We ran r2SCAN on silver iridium fluoride (Ag3IrF8) (space group C2) (remark: has imaginary modes) and found that its min. phonon freq. (imag. as negative) is -137 1/cm.
When Nb2Te3O11 (space group P21212) is calculated with r2SCAN (remark: has imaginary modes), the min. phonon freq. (imag. as negative) is -44 1/cm, the highest lattice vibrational frequency is 961 1/cm and the highest zone-center longitudinal optical phonon frequency is 952 1/cm.
We ran r2SCAN+U on silver manganese fluoride (Ag2MnF8) (space group C2/m) (remark: has imaginary modes) and found that its min. phonon freq. (imag. as negative) is -70 1/cm, its highest lattice vibrational frequency is 671 1/cm and its highest zone-center longitudinal optical phonon frequency is 671 1/cm.
When BaMoO4 (space group P21/m) is calculated with r2SCAN (remark: has imaginary modes), the min. phonon freq. (imag. as negative) is -14 1/cm, the highest lattice vibrational frequency is 967 1/cm and the highest zone-center longitudinal optical phonon frequency is 967 1/cm.
We ran r2SCAN on strontium zinc fluoride (SrZnF4) (space group Cmc21) (remark: has imaginary modes) and found that its min. phonon freq. (imag. as negative) is -29 1/cm, its highest lattice vibrational frequency is 519 1/cm and its highest zone-center longitudinal optical phonon frequency is 506 1/cm.
We ran r2SCAN on Eu2GeS4 (space group P21/m) (remark: has imaginary modes) and found that its min. phonon freq. (imag. as negative) is -58 1/cm, its highest lattice vibrational frequency is 424 1/cm and its highest zone-center longitudinal optical phonon frequency is 424 1/cm.
We ran r2SCAN on ScPtSn intermetallic (space group P-62m) (remark: has imaginary modes) and found that its min. phonon freq. (imag. as negative) is -49 1/cm and its highest lattice vibrational frequency is 251 1/cm.
When yttrium bismuth fluoride (Y2BiF11) (space group Ibam) is calculated with r2SCAN (remark: has imaginary modes), the min. phonon freq. (imag. as negative) is -59 1/cm, the highest lattice vibrational frequency is 627 1/cm and the highest zone-center longitudinal optical phonon frequency is 624 1/cm.